1. BiGa₅Sr₅ in P-6m2, Pb on the Bi site (Pb_Bi), site fraction 1/4: r²SCAN+SOC (remark: doubtful: it includes the strain energy of another functional's geometry) substitution energy 0.4 eV
2. La4RuZn2 in C2/m, Pd substituting for Ru, 1 in 4: PBEsol substitution energy -0.6 eV
3. cadmium indium selenide in Fmm2, Sn on the In site (Sn_In) (site 2 of 2), site fraction 1/8: HSE06 (remark: doubtful: it includes the strain energy of another functional's geometry) substitution energy 1.5 eV
4. alpha-B in R-3m, Pt substituting for B (7-fold site), 1 in 48: PBEsol substitution energy 2.8 eV
5. Ba₃NiO₄ in R-3c, Lu on the Ba site (Lu_Ba), site fraction 1/12: PBEsol substitution energy -1.0 eV
6. InGaPSb in P3m1, Si substituting for P, 1 in 9: PET-MAD-S 1.6+D3(BJ) (machine-learned potential) substitution energy 1.3 eV
7. Hf2Nb2S5Te3 in Pm, Bi substituting for Te (site 3 of 3), 1 in 6: PET-OMAD-S (machine-learned potential) (remark: doubtful: it includes the strain energy of another functional's geometry) substitution energy 1.2 eV
8. CoFe₃Nb₂ in R-3m, Pd on the Co site (Pd_Co), site fraction 1/4: PBEsol substitution energy 0.5 eV
9. thortveitite-type scandium pyrogermanate, Ru on the Ge site (Ru_Ge), site fraction 1/6: PBEsol substitution energy 4.1 eV
10. zincblende beryllium sulfide, Si on the Be site (Si_Be), site fraction 1/27: PET-OMat-S (machine-learned potential) substitution energy 4.1 eV
11. tin disulfide in I4₁/amd, Pd on the Sn site (Pd_Sn), site fraction 1/8: PBEsol substitution energy 0.4 eV
12. Ga3Al5As8 in Pm, Cd substituting for Al (site 2 of 5), 1 in 10: PET-OMAD-S (machine-learned potential) substitution energy 1.2 eV
13. C₂Nb₂Ti in C2/c, P on the C site (P_C), site fraction 1/12: GAM (remark: doubtful: it includes the strain energy of another functional's geometry) substitution energy 0.7 eV
14. Ge₃HfPt₄Sr₂ in C222, Ir on the Pt site (Ir_Pt) (site 1 of 3), site fraction 1/12: r²SCAN substitution energy 0.3 eV
15. rocksalt indium monoselenide in Fm-3m, Na on the In site (Na_In), site fraction 1/16: HSE06 (remark: doubtful: it includes the strain energy of another functional's geometry) substitution energy -1.6 eV
16. Cu₂GaLa₂ in P4/mbm, In on the Ga site (In_Ga), site fraction 1/6: r²SCAN substitution energy -0.3 eV
17. ordered In₀.₂Ga₀.₈N in Imm2, P on the N site (P_N) (next to 2 Ga and 2 In), site fraction 1/15: HSE06 substitution energy 1.7 eV
18. Ti4CuAl5 in P3m1, Cd substituting for Al (site 4 of 5), 1 in 20: r²SCAN+D3(BJ)-ATM substitution energy 1.0 eV
19. Ti5NbC3 in C2/m, Ag substituting for Ti (site 2 of 4), 1 in 20: r²SCAN substitution energy 3.3 eV
20. AuC₂Hf₄Zn in P-6m2, O on the C site (O_C), site fraction 1/8: r²SCAN (remark: doubtful) substitution energy -3.1 eV
21. In5P2As2Sb in Cm, Mg substituting for In (next to 2 As and 2 P), 1 in 15: r²SCAN substitution energy -0.1 eV
22. Mg₂O₄SnZn in Pmm2, Au on the Zn site (Au_Zn), site fraction 1/4: mBEEF (remark: doubtful: it includes the strain energy of another functional's geometry) substitution energy 1.0 eV
23. lithium hexatitanate in C2/m, In on the Ti site (In_Ti) (site 2 of 3), site fraction 1/12: r²SCAN+D3(BJ)-ATM (remark: doubtful: it includes the strain energy of another functional's geometry) substitution energy 7.2 eV
24. MgCu2SiS4 in Pmn21, Te substituting for Mg, 1 in 4: PBEsol substitution energy 4.4 eV